First-principles data

formula, system, method, remark, reaction energy (from the separated reactants to the adsorbed products) [eV], reaction energy (from the separated reactants to the separated products) [eV]
"methyl-terminated amorphous SiO2 with residual OH (2.8 Si-CH3 and 1.4 OH per nm²), a model of SiOCH", "reaction [C4H10O3P]* + Ru(chd)(CO)3 → [C4H10O3P]Ru(chd)(CO)2* + CO (Ru(chd)(CO)3 = tricarbonyl(1,3-cyclohexadiene)ruthenium) at a full inhibitor layer of butylphosphonic acid (bound by BuPO3H2 + OH* → PC4H10O3* + H2O; 0.7 per nm²), lateral cell area: 1.45 nm²", rev-vdW-DF2//r²SCAN+rVV10, not checked against measurements; one patch of a glass that a learned potential made; the slab may have a lower form, 0.90, 1.07